1. C10H14N2O4Se (space group P21): r²SCAN+rVV10 shifted to the HSE06 gap principal refractive index at 589 nm (axis inclined 17° to c) 1.73, refractive index for 589 nm light polarised parallel to the b-axis 1.77, refractive index at 589 nm in a direction 17° from the a axis 1.85
2. NiPd₃S₄ (space group P4₂/m, tetragonal): r2SCAN meta-GGA electron density-of-states effective mass 0.62 m_e, 300 K effective density of conduction-band states NC 1.2e+19 cm^-3, CB1–CB2 separation 1.76 eV, hole eff. mass 1.3 m_e, hole density-of-states effective mass 1.9 m_e, VB effective density of states at 300 K 6.4e+19 cm^-3
3. BaSr₅S₆ (space group C2/m, monoclinic): r²SCAN+rVV10 electron density-of-states effective mass 1.0 m_e, 300 K effective density of conduction-band states NC 2.7e+19 cm^-3, CB1–CB2 separation 0.58 eV, hole eff. mass 0.94 m_e, hole density-of-states effective mass 2.1 m_e, VB effective density of states at 300 K 7.6e+19 cm^-3
4. Ba₃Ni₂Al₂ (space group Pbcm, orthorhombic): r2SCAN meta-GGA minimum Ni–Al interatomic distance 2.51 Å, minimum Ba–Ni interatomic distance 2.91 Å, minimum Ba–Al interatomic distance 3.15 Å